First-principles data

| Crystal | Symmetry | System | Method | Remark | Result |
|---|---|---|---|---|---|
| LiMgRhSn | F4̄3m | (110) slab | r2SCAN | on (110), nearest to Rh | barrier to splitting gaseous H2 in r2SCAN 0.1 eV; transition-state energy for splitting H2 in r2SCAN 0.10 eV |
| Ni3In2Sb | P3m1 | (0001) surface | r2SCAN | on the first side of (0001), next to Ni | barrier to splitting gaseous H2 in r2SCAN 0.32 eV; transition-state energy for splitting H2 in r2SCAN 0.32 eV; energy of H2's fragments side by side in r2SCAN -0.61 eV |
| Hf₅Hg₃N₃ | P3m1 | (0001) slab | r2SCAN | on the first side of (0001), next to Hg | barrier to splitting gaseous H2 in r2SCAN 0.94 eV; energy of H2's fragments side by side in r2SCAN 0.44 eV; transition-state energy for splitting H2 in r2SCAN 0.94 eV |
| RhS₈V₄ | P1̄ | (100) slab | r2SCAN | on (100), next to S and V | barrier to splitting gaseous H2 in r2SCAN 0.89 eV; barrier to splitting adsorbed H2 in r2SCAN 1.01 eV; transition-state energy for splitting H2 in r2SCAN 0.89 eV; energy of H2's fragments side by side in r2SCAN 0.72 eV |